Calculated properties

Q: What does TASK give for H_i near the a-HfO2/a-In2O3 interface (on the a-In2O3 side, 6.8 Å from interface 2, bonds: 1 O at charge +1, 2 In at charge -1) (remark: one site in one model; one charge is only metastable; its depth differs with its charge; the same calculation in HSE06 missed its lab check)?
A: The defect level (+1/-1) above EV of a-In2O3 is 3.25 eV.